DFT results

Q: What does GGA-PBEsol give for rhombohedral ordered Cd₀.₄Zn₀.₆Te (R3m)?
A: The formation energy from the elements is -0.37 eV atom⁻¹.

Task: estimate the GGA-PBE result for rhombohedral Cu₂Co₃Ni₃ (R3̄m) (at 5 gigapascals).
Answer: magnetic moment 0.82 μB per atom